Calculated properties

SevenNet-0 (machine-learned potential) run on CdY4La in P4/mmm finished: volume = 32 Å³/atom
optPBE-vdW run on ZrNaRb2OF5 in I4mm finished: volume = 17 Å³/atom
HSE06+D3(BJ) run on TaMo2VS8 in Pmm2 finished: volume = 17 Å³/atom
DFT-PBEsol run on CuNiRhTa in I-4m2 finished: volume = 13 Å³/atom